Computed values

Crystal & Symmetry & Method & Electrical resistivity at 300 K [μΩ-cm] \\
\hline
VMo & P4/nmm & r²SCAN & 7.0 \\
intermetallic ScAuGaAl$_4$ & P4/mmm & GGA-PBEsol & 27.5 \\